DFT results

Q: What does HSE give for oxygen-site carbon adjacent to zirconium-site scandium (C(O)–Sc(Zr)) in m-zirconium oxide (lowest-energy configuration for each charge state) (remark: the pair may not be bound; its two charges lie on unlike sites or axes; not checked against measurements)?
A: The (3-/1+) CTL above the VBM is 3.36 eV, the dε(+1/-3)/dP, referenced to the VBM is 9 meV/GPa and the linear pressure coefficient of E_CBM − ε(+1/-3) is -13 meV/GPa.

Q: What does r²SCAN give for silicon-site vanadium adjacent to a silicon vacancy in 4H-carborundum (first defect on the hexagonal (h) and second on the cubic (k) Si site, net magnetic moment 1 μB when the charge is 0 and 2 μB when it is -1) (remark: the same atoms are lower as another defect; the spin is unsure; may be a broken-symmetry spin state; this method missed its lab check)?
A: The (1-/0) CTL above the VBM is 1.16 eV and the (1-/0) CTL below the CBM is 1.45 eV.

Q: What does r²SCAN give for lanthanum-site titanium (Ti(La)) in hexagonal lanthanum(III) oxide [P-3m1] (M_tot = 1 μ_B at q = 0, M_tot = 0 μ_B at q = -1, metastable state at q = -1) (remark: the host itself traps this carrier about as well; this method missed its lab check)?
A: The (1-/0) CTL above the VBM is 4.20 eV and the (1-/0) CTL below the CBM is 0.03 eV.

Q: What does HISS give for hafnium-site barium adjacent to an oxygen vacancy (Ba(Hf)–V(O)) in monoclinic hafnium dioxide [P2_1/c] (O site in a shell of 3 Hf, mean radius 2.08 Å, charge states -1 and -2 with net moments of 1 μB and 0 μB respectively) (remark: this method missed its lab check)?
A: The (2-/1-) CTL above the VBM is 5.85 eV and the (2-/1-) CTL below the CBM is 0.72 eV.

Q: What does HSE give for aluminum-site cobalt (Co(Al)) in alpha-aluminium oxide (M_tot = 0 μ_B at q = 0, M_tot = 1 μ_B at q = -1, metastable state at q = -1) (remark: a lower electronic state was found)?
A: The (1-/0) CTL above the VBM is 3.92 eV and the (1-/0) CTL below the CBM is 4.20 eV.

Task: estimate the r2SCAN+rVV10 with HSE06 band edges result for zinc-site palladium (Pd(Zn)) in ordered Mg0.5Zn0.5Se [P-4m2] (alloy with ordered site occupancies) (remark: less sure for a partly filled d or f shell; a charge may not be stable; the host's gap may be too narrow).
Answer: (2-/1-) CTL above the VBM 2.75 eV and (2-/1-) CTL below the CBM 0.19 eV

Q: What does HSE give for silicon-site cobalt (Co(Si)) in sinoite (disilicon dinitride oxide) (total spin moment of 6 μB in the +1 charge state and 5 μB in the 0 charge state)?
A: The (0/1+) CTL above the VBM is 0.14 eV and the (0/1+) CTL below the CBM is 6.45 eV.

Experimentally, CdTe (F-43m) has a defect level below the conduction band of 0.95 eV (for Ge, deep donor, Cd site).
Task: estimate the HSE result for cadmium-site germanium (Ge(Cd)) in zinc blende cadmium(II) telluride [F-43m] (total spin moment of 1 μB in the +1 charge state and 0 μB in the 0 charge state).
Answer: (0/1+) CTL above the VBM 0.73 eV and (0/1+) CTL below the CBM 0.79 eV

Task: estimate the r2SCAN with HSE06 band edges result for niobium-site cerium (Ce(Nb)) in B-niobia (remark: less sure for a partly filled d or f shell; the host's gap is unsure; not checked against measurements).
Answer: (2+/3+) CTL above the VBM 1.25 eV, (2+/3+) CTL below the CBM 2.81 eV, (1-/2+) CTL above the VBM 1.30 eV, (1-/2+) CTL below the CBM 2.76 eV, (2-/1-) CTL above the VBM 3.61 eV and (2-/1-) CTL below the CBM 0.45 eV

Q: What does DD-r2SCAN give for an arsenic substitutional adjacent to a bismuth substitutional (As(Ge)–Bi(Ge)) in diamond-cubic germanium (total spin moment of 0 μB in the +2 charge state and 1 μB in the +1 charge state) (remark: one charge is never the lowest (negative U); the pair isn't bound at some charges)?
A: The (1+/2+) CTL above the VBM is 0.33 eV and the (1+/2+) CTL below the CBM is 0.38 eV.

Q: What does HSE give for aluminum-site magnesium adjacent to aluminum-site magnesium (Mg(Al)–Mg(Al)) in wurtzite aluminium nitride (lowest-energy configuration for each charge state) (remark: not checked against measurements)?
A: The (1-/0) CTL above the VBM is 0.49 eV, the dε(0/-1)/dP, referenced to the VBM is -3 meV/GPa and the linear pressure coefficient of E_CBM − ε(0/-1) is 47 meV/GPa.

Q: What does r²SCAN give for oxygen-site chlorine adjacent to oxygen-site chlorine (Cl(O)–Cl(O)) in cuprite dicopper oxide (lowest-energy configuration for each charge state) (remark: not checked against measurements)?
A: The (1-/0) CTL above the VBM is 0.58 eV, the dε(0/-1)/dP, referenced to the VBM is -2 meV/GPa and the linear pressure coefficient of E_CBM − ε(0/-1) is 20 meV/GPa.

Q: What does r2SCAN+rVV10 on r2SCAN geometries give for an added Au atom in a-HfSiO4 (mean of per-cell minimum-energy sites) (remark: not checked against measurements; a learned potential made the glass)?
A: The (2+/3+) CTL above the VBM is 0.25 eV, the (1+/2+) CTL above the VBM is 0.39 eV and the (1-/1+) CTL above the VBM is 2.60 eV.

Task: estimate the DD-RSH-CAM result for interstitial Mg in InAl3As4 [P-43m] (an ordered alloy) (remark: a lower state may be missing; the guest may have taken a host atom's site; this method missed its lab check).
Answer: (0/2+) CTL above the VBM 1.72 eV and (0/2+) CTL below the CBM 0.53 eV